First-principles data

Task: estimate the MS-PBEl result for B2Si3GeP2 (C2).
Answer: energy of mixing from BSi2P and BGe2P in the I-42d structure 0.303 meV/atom